First-principles data

1. LaIr3Pt2 (P6/mmm), Au substituting for Pt, 1 in 12: DFT-PBEsol substitution energy 0.54 eV
2. orthorhombic Ca3MnN4 (Pmn21), Na_Ca defect (site 1 of 2), 1 in every 12 substituted: DFT-PBEsol substitution energy 1.80 eV
3. BaSrAg2Te2F2 (P4mm), Pb substituting for Sr, 1 in 4: DFT (LDA) (remark: doubtful: it includes the strain energy of another functional's geometry) substitution energy 4.02 eV
4. rhombohedral Pt3Ag4 (R3), Mg_Ag defect (site 1 of 2), 1 in every 16 substituted: DFT-r2SCAN substitution energy -1.55 eV
5. rhombohedral In6PAs5 (R3), Sn_As defect (site 2 of 3), 1 in every 20 substituted: r2SCAN+D3(BJ) (remark: doubtful) substitution energy 1.74 eV
6. cubic Pd7Sn (Fm-3m), Pb_Sn defect, 1 in every 4 substituted: OFR2 substitution energy 0.90 eV
7. rhombohedral Ti3Ni4 (R-3), Pb_Ti defect, 1 in every 12 substituted: DFT-PBEsol (remark: doubtful: the cells may differ in a second way, such as a distortion that only some of them made, so their differences needn't come from the stated change) substitution energy 1.18 eV
8. orthorhombic TiHf2NbO8 (Pmm2), Ta_Hf defect (site 2 of 2), 1 in every 4 substituted: DFT-r2SCAN (remark: doubtful: it includes the strain energy of another functional's geometry) substitution energy 2.81 eV
9. rhombohedral PtPd3Bi8 (R-3), Ge_Bi defect (next to 1 Bi and 3 Pd), 1 in every 16 substituted: MACE-MPA-0 (machine-learned potential) substitution energy 0.35 eV
10. 1T-silicon ditelluride, Br_Te defect, 1 in every 18 substituted: HSE06+D3(BJ) (remark: doubtful: it includes the strain energy of another functional's geometry) substitution energy -1.12 eV
11. tetragonal BaIr2BP (I4mm), C_B defect, 1 in every 5 substituted: DFT-HSE06 substitution energy 1.96 eV
12. rhombohedral Ru2RhCoAl4 (R3m), Cu_Ru defect (8-fold site), 1 in every 8 substituted: SevenNet-l3i5 (machine-learned potential) substitution energy 0.68 eV
13. Pd5SnSe2, Mn substituting for Pd (10-fold site) in a sheet, 1 in 20: PET-OMat-S+D3(BJ) (machine-learned potential) substitution energy -0.17 eV
14. rhombohedral ordered In0.5Al0.5O (R-3m), Si_Al defect, 1 in every 7 substituted: DFT-PBEsol (remark: doubtful) substitution energy 1.09 eV
15. cubic Fr2AgInCl6 (Fm-3m), Br_Cl defect, 1 in every 24 substituted: DFT-PBEsol substitution energy 0.31 eV
16. RhGaSe3, Sn_Ga defect in a sheet, 1 in every 4 substituted: PET-OMat-S (machine-learned potential) substitution energy 0.60 eV
17. delafossite silver aluminum oxide (R-3m), P_O defect, 1 in every 26 substituted: r2SCAN+D4 substitution energy 7.22 eV
18. tetragonal Ta2VRh (P42/mmc), Ti_Ta defect, 1 in every 16 substituted: DFT-HSE06 substitution energy -0.41 eV
19. cubic ScHfRuNi (F-43m), Au_Ru defect, 1 in every 8 substituted: optPBE-vdW (remark: doubtful: it includes the strain energy of another functional's geometry) substitution energy 0.51 eV
20. rhombohedral In2Ga2N3As (R3m), Zn_In defect (4-fold site), 1 in every 8 substituted: PET-OMat-S (machine-learned potential) substitution energy -0.03 eV
21. Ca2CuO3 (Immm), Cl substituting for O (next to 2 Cu), 1 in 15: DFT-HSE06 substitution energy 2.49 eV
22. tetragonal PdCr2Te4 (I41/amd), Ti_Cr defect, 1 in every 8 substituted: vdW-DF2 (remark: doubtful: it includes the strain energy of another functional's geometry) substitution energy -1.19 eV
23. monoclinic CdZn2S3 (Cm), Al_Cd defect (site 2 of 2), 1 in every 6 substituted: DFT-HSE06 (remark: doubtful: it includes the strain energy of another functional's geometry) substitution energy 0.52 eV
24. Co2AlSi2 (P-3m1), Ga substituting for Co, 1 in 12: DFT-HSE06 (remark: doubtful: it includes the strain energy of another functional's geometry) substitution energy 1.73 eV
25. orthorhombic Cd2HgS2Se (Imm2), P_Se defect, 1 in every 5 substituted: DFT-PBEsol substitution energy 1.71 eV
26. trigonal niobium monosulfide (P-3m1), Hf_Nb defect, 1 in every 18 substituted: DFT (LDA) (remark: doubtful: it includes the strain energy of another functional's geometry) substitution energy -0.94 eV
27. Ti2FeIr2PdAl2 (P-4m2), In substituting for Ir (8-fold site), 1 in 8: DFT-PBEsol substitution energy 3.23 eV
28. tetragonal Ag2Bi2O2SSe (P4mm), Cl_S defect, 1 in every 4 substituted: MACE-MPA-0+D3(BJ) (machine-learned potential) substitution energy -0.64 eV
29. tetragonal bismuth oxytelluride (I4/mmm), Sr_Bi defect, 1 in every 10 substituted: DFT-PBEsol substitution energy -3.52 eV
30. tetragonal VWSn (I4/mmm), Ti_V defect, 1 in every 10 substituted: r2SCAN+D3(BJ)-ATM substitution energy -0.24 eV
31. orthorhombic InGaBAs3 (Imm2), Sn_In defect, 1 in every 5 substituted: DFT-HSE06 (remark: doubtful: it includes the strain energy of another functional's geometry) substitution energy 1.24 eV
32. scheelite-type BaWO4 (I41/a), Ru substituting for W, 1 in 8: DFT-r2SCAN (remark: doubtful: two programs disagree under PBEsol) substitution energy 6.43 eV